{"compound": "Mg2Si(110) on top of CaCl2(110)", "method": "r2SCAN+rVV10", "separation work [J/m2]": 0.523, "shortest interatomic distance across the interface [Å]": 2.46, "interface dipole barrier [eV]": -0.291}
{"compound": "WS2(0001) on top of Cu3VS4(110)", "method": "r2SCAN+rVV10", "separation work [J/m2]": 0.455, "shortest interatomic distance across the interface [Å]": 2.19, "interface dipole barrier [eV]": -0.453}
{"compound": "Nd2O2S(0001) on top of hexagonal MoTe2(0001)", "method": "r2SCAN+rVV10", "separation work [J/m2]": 0.385, "shortest interatomic distance across the interface [Å]": 3.15, "interface dipole barrier [eV]": -0.00635}
{"compound": "I41/amd ThSiO4(100) on Pmn21 Cu2ZnSiS4(010)", "method": "r2SCAN+rVV10", "separation work [J/m2]": 0.936, "shortest interatomic distance across the interface [Å]": 2.04, "interface dipole barrier [eV]": -0.227}
{"compound": "PbS(100) on top of Ca4Sb2O(001)", "method": "r2SCAN+rVV10", "separation work [J/m2]": 0.616, "shortest interatomic distance across the interface [Å]": 2.82, "interface dipole barrier [eV]": 0.00234}
{"compound": "P-4m2 AlGaAs2(100) [zincblende (110)] on P63/mmc InSe(0001)", "method": "r2SCAN+rVV10", "separation work [J/m2]": 0.195, "shortest interatomic distance across the interface [Å]": 3.44, "interface dipole barrier [eV]": 0.00135}
{"compound": "InGaSb2(100) [zincblende (110)] on top of LaYO3(001)", "method": "r2SCAN+rVV10", "separation work [J/m2]": 1.29, "shortest interatomic distance across the interface [Å]": 1.92, "interface dipole barrier [eV]": 1.62}
{"compound": "BP(110) on top of cubic CdSe(110)", "method": "r2SCAN+rVV10", "separation work [J/m2]": 0.650, "shortest interatomic distance across the interface [Å]": 2.06, "interface dipole barrier [eV]": 0.0561}
{"compound": "Im-3m Ta(110) on Im-3m W(110)", "method": "r2SCAN+rVV10", "separation work [J/m2]": 7.13, "shortest interatomic distance across the interface [Å]": 2.82, "contact potential difference (CPD) [eV]": 0.151}
{"compound": "MgAl2O4(110) on top of RbLaO2(10-14)", "method": "r2SCAN+rVV10", "separation work [J/m2]": 1.20, "shortest interatomic distance across the interface [Å]": 1.82, "interface dipole barrier [eV]": 2.25}
{"compound": "AlInAs2(001) [zincblende (100)] on top of PbF4(001)", "method": "r2SCAN+rVV10", "separation work [J/m2]": 2.36, "shortest interatomic distance across the interface [Å]": 2.10, "interface dipole barrier [eV]": -3.49}
{"compound": "In2Ge2O7(010) on top of SnO2(110)", "method": "r2SCAN+rVV10", "separation work [J/m2]": 1.10, "shortest interatomic distance across the interface [Å]": 2.03, "interface dipole barrier [eV]": -0.623}
{"compound": "Ti2AlN(0001) on top of LaZn(111)", "method": "r2SCAN+rVV10", "separation work [J/m2]": 3.17, "shortest interatomic distance across the interface [Å]": 2.71, "contact potential difference (CPD) [eV]": 1.48}
{"compound": "HoTl(110) on top of Ni3S2(10-11)", "method": "r2SCAN+rVV10", "separation work [J/m2]": 2.16, "shortest interatomic distance across the interface [Å]": 2.58, "contact potential difference (CPD) [eV]": -0.830}
{"compound": "Bi2Se3O10(110) on top of BaS(100)", "method": "r2SCAN+rVV10", "separation work [J/m2]": 0.467, "shortest interatomic distance across the interface [Å]": 2.24, "interface dipole barrier [eV]": 1.16}
{"compound": "TiN(100) on top of KO(010), lattice match 2", "method": "r2SCAN+rVV10", "remark": "this method failed a lab check: work of separation", "separation work [J/m2]": 0.425}